DFT results

MACE-MPA-0 (machine-learned potential) run on TiGeSi2O8 (space group Immm), -1.6% biaxial strain parallel to (001) finished: strain energy per atom = 11.01 meV/atom, average in-plane stress (tensile positive) = -12.61 GPa
PBEsol run on CdB2O4 (cadmium metaborate) (space group Cccm), under uniaxial strain of -0.8% in the [100] direction finished: strain energy per atom = 0.838 meV/atom, σ (uniaxial, tension positive) = -3.585 GPa
r2SCAN run on Cs3TeO4F (space group P-43m), (111) in-plane biaxial strain of +3%, no out-of-plane cell relaxation finished: strain energy per atom = 7.316 meV/atom, average in-plane stress (tensile positive) = 1.363 GPa
OFR2 run on Cd2SnGeP4 (space group I-4), +1.2% biaxial strain in the (100) plane finished: strain energy per atom = 1.925 meV/atom, average in-plane stress (tensile positive) = 1.087 GPa